According to r²SCAN, hexagonal CaFeOS (P6₃mc) (remark: has imaginary modes) has a frequency of the most unstable phonon mode of -37 cm-1 and a max. phonon frequency of 671 cm-1.
At the r2SCAN+rVV10 level, orthorhombic C₂H₃Cl₃GaN (Pnma) (remark: has imaginary modes) shows a frequency of the most unstable phonon mode of -113 cm-1 and a max. phonon frequency of 3116 cm-1.
At the r²SCAN level, orthorhombic Na₃La₂(BO₃)₃ (Amm2) (remark: has imaginary modes) shows a frequency of the most unstable phonon mode of -93 cm-1, a max. phonon frequency of 1382 cm-1 and an ωLO,max at Γ of 1382 cm-1.
At the r2SCAN+U level, Ba2La2MnW2O12 (R-3m) (remark: has imaginary modes) shows a frequency of the most unstable phonon mode of -198 cm-1, a max. phonon frequency of 851 cm-1 and an ωLO,max at Γ of 847 cm-1.